Calculated properties

Compound  Case  Method  Remark  min. Al-N bond distance [Å]  max. Al-N bond distance [Å]  d(Al–F_ads) [Å]
AlN(0001), with three F for every four top Al atoms  surface Al atom (bonded to 3 N, and to F of the adsorbate; 1.7 Å below the adsorbate-free surface's top heavy atom) beside reacted CF2 (split into C (on Al and N) and 2 × F (on Al)), coverage 1.00 per nm²  r2SCAN+rVV10  the slab has an unscreened polarization field; other products may be lower  1.89  1.92  1.69